{"compound": "monoclinic YScAl4N6", "space_group": "Pm", "method": "HSEsol", "computed band gap [eV]": 2.38}